## Rb₂TeAt₆ (#87), neutral vacant Rb site, calculated in a cell of 36 atoms
r2SCAN results
mean outward shift of the defect site's first shell of neighbours: 0.019 Å
largest shift of a host atom: 0.111 Å

## Al₅Rh (#140), neutral vacant Al site (9-fold site), calculated in a cell of 48 atoms
r2SCAN results
mean outward shift of the defect site's first shell of neighbours: -0.056 Å
largest shift of a host atom: 0.624 Å

## ZnPt₂IrSc₄ (#166), neutral vacant Zn site, calculated in a cell of 32 atoms
r2SCAN results
mean outward shift of the defect site's first shell of neighbours: -0.025 Å
largest shift of a host atom: 0.071 Å

## Zr₈C₃N₅ (#8), neutral vacant N site (site 4 of 5), calculated in a cell of 48 atoms
r2SCAN results
mean outward shift of the defect site's first shell of neighbours: 0.086 Å
largest shift of a host atom: 0.098 Å